trigonal Ga4 In2 O9 in P-3c1 by r2SCAN+rVV10 -> heat of formation -2.03 eV/atom
alpha-MnTe by DFT (r2SCAN) -> heat of formation -0.56 eV/atom [expt.: formation enthalpy -26.6 kcal/mol (298 K, calorimetry)]
triclinic ordered Ga1.5Al0.5O3 in P-1 by hybrid DFT (HSE06) -> heat of formation -2.25 eV/atom
tetragonal Be1 Se2 Zn1 in I-42d by r2SCAN+rVV10 -> heat of formation -0.88 eV/atom